Calculated properties

- Au3GeP7 (P21/m): r²SCAN bulk elastic modulus 97 GPa
- cubic HfCu4Ag (F-43m, cubic): r²SCAN bulk elastic modulus 159 GPa
- SrMg3Ge2 (C2/m): r²SCAN bulk elastic modulus 48 GPa
- cubic Sc3Al (Pm-3m, cubic): r²SCAN bulk elastic modulus 65 GPa
- tetragonal Cu12ZnGa3 (P4/mmm, tetragonal): r²SCAN bulk elastic modulus 149 GPa
- monoclinic AuInAs2 (C2/m, monoclinic): r²SCAN bulk elastic modulus 59 GPa
- LaPdPt (Imma): r²SCAN bulk elastic modulus 135 GPa
- hexagonal Sc2TeS (P6_3/mmc, hexagonal): r²SCAN bulk elastic modulus 87 GPa